Q: What does DFT-r2SCAN give for Si: the Si(001) surface with 2 P, 1 Si and 1 H added, structure 72fc1e?
A: The energy relative to the initial configuration is -0.43 eV.